Task: estimate the r2SCAN ΔSCF on r2SCAN+rVV10 geometries result for an N atom (bonded to 2 H and C, and to Ru of the surface) of intact adsorbed tBuNH2 on clean RuAl(110) slab (coverage 1.00 × 10¹⁴ cm⁻²) (remark: its lab check passed, but had no case like this).
Answer: N 1s XPS peak position on a Fermi-referenced binding-energy scale calibrated with one measured line 399.73 eV

Task: estimate the r2SCAN on r2SCAN+rVV10 geometries result for a surface N atom (bonded to 5 Ti, and to Ti of the adsorbate; 0.1 Å above the adsorbate-free surface's top heavy atom) beside intact adsorbed TiCl4 on clean TiN(100) slab (coverage 0.86 × 10¹⁴ cm⁻²).
Answer: ground-state q<sub>Bader</sub>(N) -1.85 e and N Bader charge (core-hole state, incl. hole charge) -1.55 e